First-principles data

a-InGaZnO4 at a low density of 4.75 g/cm³, O atom (bonded to 1 In and 2 Zn at 1.87 to 1.99 Å), defect-free, quenched sample 2
functional: LAK on r2SCAN geometries
remark: such values missed their lab check; a learned potential made the glass; the sign means little, as η is near 1
electric quadrupole coupling constant C_Q of the O-17 nucleus: 5.13 MHz

a-In–Ga–Zn–O with cation ratio In:Ga:Zn = 2:1:1, O atom (bonded to 2 In and 1 Ga; 2.93 Å from the defect) at an O vacancy (charge 0; the missing O was bonded to 1 In, 1 Ga and 1 Zn; nearest metals Ga at 1.5 Å, In at 1.9 Å, Zn at 2.5 Å, Ga at 3.4 Å and Zn at 3.5 Å)
functional: HSE06 on r2SCAN geometries
remark: such values missed their lab check; a learned potential made the glass
electric quadrupole coupling constant C_Q of the O-17 nucleus: 5.17 MHz

a-In–Ga–Zn–O with cation ratio In:Ga:Zn = 1:3:2, O atom (bonded to 1 In, 2 Ga and 1 Zn; 2.45 Å from the defect) at interstitial H (charge +1; as a hydroxyl; nearest metals Zn at 2.4 Å, Zn at 2.5 Å, In at 2.6 Å, Ga at 2.6 Å and In at 2.7 Å)
functional: r2SCAN meta-GGA
remark: such values missed their lab check; a learned potential made the glass
electric quadrupole coupling constant C_Q of the O-17 nucleus: -1.18 MHz
EFG tensor asymmetry: 0.35